{"compound": "OH-terminated amorphous HfO₂ (6.7 OH nm⁻²)", "system": "band of the bend of OH bonded to two Hf (the highest in wavenumber of 6 such; one mode per cell) at the reacting site before the step O-H* + O-HfCl3* → (O)2HfCl2* + HCl (earlier: HfCl4 binds at O-H and loses Cl as HCl), in-plane cell area of 1.2 nm²", "method": "PBEsol", "remark": "not checked against measurements; one small patch, and a learned potential made the glass", "absolute IR intensity A per cell (E-field perpendicular to the surface) [km/mol]": 4.9}